Co1 Ni1 Si4 [P4/mmm], neutral Si interstitial (Si_{i}), -1% biaxial strain in the (001) plane, 24-atom supercell | PBEsol | DOS near E_F (about ±0.4 eV): 0.220 states/eV per atom
Ge3 Si2 Sn1 [P3m1] | PBE | DOS near E_F (about ±0.4 eV): 0.075 states/eV per atom
SrLaCuO4 [I4mm] | PBEsol | DOS near E_F (about ±0.4 eV): 0.251 states/eV per atom
Ag12 Sb1 Sn3 [Pmm2], neutral missing Sn atom (v_{Sn}) (site 1 of 3), 32-atom supercell | r2SCAN | DOS near E_F (about ±0.4 eV): 0.274 states/eV per atom
Nb3 O8 Ta1 [Pmmm] | PBEsol | DOS near E_F (about ±0.4 eV): 0.465 states/eV per atom
WReO6 [Cmmm], neutral O vacancy (site 2 of 6), 24-atom cell | PBE | DOS near E_F (about ±0.4 eV): 0.322 states/eV per atom
ZrSnTe4 [P-3m1], Sb substituting for Sn, 1 in 4 | PBE+D3(BJ) | DOS near E_F (about ±0.4 eV): 0.467 states/eV per atom
delta′-NbN [P63/mmc], Ti substitutional on Nb (Ti_{Nb}), with 25% titanium | r2SCAN | DOS near E_F (about ±0.4 eV): 0.301 states/eV per atom
Mo1 Ru3 [P63/mmc] | PBEsol | DOS near E_F (about ±0.4 eV): 0.975 states/eV per atom
C5 Hf6 [C2/m], Cl substitutional on C (Cl_{C}) (site 3 of 3), with 20% chlorine | PBEsol | DOS near E_F (about ±0.4 eV): 0.301 states/eV per atom
R8 Ge [R-3], Mn substitutional (Mn_{Ge}) (site 1 of 2), doped with 2.5% manganese and biaxially strained by +2.4% in the (0001) plane | LDA | DOS near E_F (about ±0.4 eV): 0.236 states/eV per atom | spin polarization ratio near the Fermi energy: 5.04 % | total spin magnetic moment of the cell: 3.482 Bohr magnetons | maximum site-projected spin moment: 3.902 Bohr magnetons
Pt10TlInAsP [Pmm2] | PBE | DOS near E_F (about ±0.4 eV): 0.246 states/eV per atom
Ag2 Bi1 Li4 Sb1 [P4/nmm], neutral Bi antisite on the Sb site (Bi_{Sb}), 32-atom supercell | PBE+D3(BJ) | DOS near E_F (about ±0.4 eV): 0.168 states/eV per atom
Hf2 N4 Ti1 Zr1 [C2/m], neutral Ti antisite on the Zr site (Ti_{Zr}), 32-atom supercell | PBEsol (remark: doubtful: it relaxed to a cell whose proportions differ from the given one's by over 8%) | DOS near E_F (about ±0.4 eV): 0.378 states/eV per atom
cubic NiCr2O4, neutral Cr antisite on the Ni site (Cr_{Ni}), 28-atom supercell | PBEsol | DOS near E_F (about ±0.4 eV): 0.559 states/eV per atom | spin polarization ratio near the Fermi energy: 48.91 % | total spin magnetic moment of the cell: 14.64 Bohr magnetons | maximum site-projected spin moment: 2.850 Bohr magnetons
Ag1 Cs1 F6 Ti1 Tl1 [F-43m] | RPBE (remark: doubtful) | DOS near E_F (about ±0.4 eV): 0.445 states/eV per atom | spin polarization ratio near the Fermi energy: 81.76 %
Ge1 Sn1 [Pmma] | PBE | DOS near E_F (about ±0.4 eV): 0.133 states/eV per atom
Ag1 Hf2 [I4/mmm] | LAK | DOS near E_F (about ±0.4 eV): 0.389 states/eV per atom
As1 Ga2 In1 Sb2 [P3m1], Te substitutional on Sb (Te_{Sb}) (next to 1 Ga and 3 In), site fraction 1/8 | r2SCAN | DOS near E_F (about ±0.4 eV): 0.119 states/eV per atom
Ba2LaCu3O7 [Pmmm], S substituting for O (site 4 of 4), 1 in 14 | PBE (remark: doubtful) | DOS near E_F (about ±0.4 eV): 0.374 states/eV per atom
Ag5CuSn2 [P21/m] | r2SCAN (remark: doubtful) | DOS near E_F (about ±0.4 eV): 0.234 states/eV per atom
SrZrIn6 [P4/mmm], Al substituting for In (next to 8 In, 2 Sr and 2 Zr), 16.7% Al | PBE | DOS near E_F (about ±0.4 eV): 0.491 states/eV per atom
Mo1 O3 S6 W2 [Cmmm] | LAK | DOS near E_F (about ±0.4 eV): 0.235 states/eV per atom
Li2MgBi [P4/mmm], Pb substituting for Bi, 1 in 8 | PBE (remark: doubtful) | DOS near E_F (about ±0.4 eV): 0.295 states/eV per atom